Simulation summary

According to MACE-MPA-0 (machine-learned potential), the yttrium rhodium aluminum boride Y2Rh6Al3B (P-6m2, hexagonal) has a single-crystal elastic constant C11 of 60.40 GPa, a single-crystal elastic constant C12 of 253.3 GPa, a single-crystal elastic constant C13 of 113.9 GPa, a single-crystal elastic constant C33 of 246.0 GPa and a single-crystal elastic constant C44 of 60.30 GPa.